Formula  Symmetry  Case  Functional  Remark  Result
trigonal BaCaCu2Si2 (barium calcium copper silicide)  P-3m1  point defect Bi_Si, sublattice concentration 1/8  MACE-MPA-0 (machine-learned potential)  -  ΔE_sub -0.35 eV
rhombohedral Ti2InN (titanium indium nitride)  R3m  point defect B_i^{0}, 28-atom simulation cell, with respect to the elemental phases  SevenNet-l3i5 (machine-learned potential)  -  formation energy E_f 1.17 eV
orthorhombic As1 Ga3 In1 Sb3  Pmm2  point defect Vac_Sb^{0} (site 2 of 3), 32-atom simulation cell, with respect to the elemental phases  SOGGA11  doubtful: it includes the strain energy of another functional's geometry  formation energy E_f 1.34 eV
tetragonal B2 Cu2 O6 Sr1  I4/mcm  point defect Al_B, sublattice concentration 1/8  HSE12s  not the ground state  calculated largest eigenvalue gap in the neighborhood of the Fermi level 4.550 eV; calculated energy of the lowest unoccupied state relative to the highest occupied state 4.550 eV; total spin magnetic moment of the cell 8 μB; maximum local spin moment 0.810 μB
RbVBr3  P63/mmc  (10-10) surface, 12.7 Å film  hybrid DFT (HSE06)  -  net magnetic moment μ 0.60 μB per atom
orthorhombic FrCuO (francium copper oxide)  Cmcm  (100) face, 9.1 Å thick  hybrid DFT (HSE06)  -  avg. NN distance rNN 2.254 Å; extent of the slab's atomic coordinates along the surface normal 6.046 Å; minimum distance between any two atoms 1.823 Å
rhombohedral BaPdZnAl intermetallic  R3m  (11-20) face, 4.4 Å thick  DFT (r2SCAN)  -  surface formation energy 0.87 J m⁻²
cubic CaAgZn4 intermetallic  F-43m  point defect Sc_Ca, sublattice concentration 1/4  PET-OMat-S (machine-learned potential)  -  ΔE_sub -0.03 eV
YPt2Si  Pnma  -  DFT (LDA)  doubtful: it includes the strain energy of another functional's geometry  formation energy from the elements -1.21 eV/atom
tetragonal La1 Ni1 Rh1 Sb1 Sn1  P4/nmm  point defect Rh_Sb^{0}, 30-atom simulation cell, with respect to the elemental phases  hybrid DFT (HSE06)  doubtful: it includes the strain energy of another functional's geometry  formation energy E_f 3.14 eV
Cu3Au-type NbIr3  -  point defect Mo_Ir, sublattice concentration 1/24  PET-OMAD-S (machine-learned potential)  -  ΔE_sub 0.99 eV
cubic Zr3SnO8 (zirconium tin oxide)  P-43m  point defect Hf_Zr, sublattice concentration 1/12  DFT-PBEsol  -  calculated largest eigenvalue gap in the neighborhood of the Fermi level 3.982 eV; calculated energy of the lowest unoccupied state relative to the highest occupied state 3.982 eV